{"compound": "ZrMg2Ga", "space_group": "I4/mmm, no. 139", "method": "OFR2", "density of states within about 0.2 eV of the Fermi energy [states/eV per atom]": 0.954, "avg. Fermi velocity vF [10⁵ m/s]": 3.208}
{"compound": "Ti3S3Se2Te", "space_group": "P3m1, no. 156", "method": "rev-vdW-DF2", "density of states within about 0.2 eV of the Fermi energy [states/eV per atom]": 0.355}
{"compound": "Pt3Ni", "space_group": "P4/mmm, no. 123", "method": "LDA+SOC", "density of states within about 0.2 eV of the Fermi energy [states/eV per atom]": 1.738, "largest local magnetic moment (spin contribution) [μ_B]": 0.053, "magnitude of the largest atomic orbital magnetic moment [μ_B]": 0.004}
{"compound": "MnFe2Co", "space_group": "I4/mmm, no. 139", "method": "r2SCAN", "density of states within about 0.2 eV of the Fermi energy [states/eV per atom]": 0.788, "avg. Fermi velocity vF [10⁵ m/s]": 3.257, "electron spin polarization in an energy window around EF [%]": -47.26, "largest local magnetic moment (spin contribution) [μ_B]": 3.200}
{"compound": "Ti5Pd", "space_group": "P4/mmm, no. 123", "method": "WC", "density of states within about 0.2 eV of the Fermi energy [states/eV per atom]": 1.296}
{"compound": "IrAgCu2Ga4", "space_group": "P3m1, no. 156", "method": "mBEEF", "density of states within about 0.2 eV of the Fermi energy [states/eV per atom]": 0.220}
{"compound": "CoSc2O", "space_group": "R-3m, no. 166", "method": "r2SCAN", "density of states within about 0.2 eV of the Fermi energy [states/eV per atom]": 0.704, "avg. Fermi velocity vF [10⁵ m/s]": 2.940}
{"compound": "Co4ZnGa3", "space_group": "R-3m", "method": "HSE03", "density of states within about 0.2 eV of the Fermi energy [states/eV per atom]": 0.204}